First-principles data

RPBE//rev-vdW-DF2 run on reaction Co(tmeda)Cl2* → Co(tmeda)Cl* + Cl* on Co/Si-terminated CoSi(100) precovered with 2.6 N(CH3)2 per nm², 1.56 nm² cell, tmeda: tetramethylethylenediamine (remark: no saddle was found on the path; the top lies below the separated reactants or products) finished: highest energy along the proposed pathway minus the clean-surface value, both relative to the gas phase = 1.68 eV
RPBE//rev-vdW-DF2 run on Co(CO)3(NO)* → Co(CO)3* + NO* on Al/Co-terminated CoAl(110) with 17.6 Co/nm² preadsorbed, 0.91 nm² surface supercell (remark: may include the slab's own magnetism; no saddle was found on the path; the clean surface's value is doubtful) finished: highest energy along the proposed pathway minus the clean-surface value, both relative to the gas phase = 0.50 eV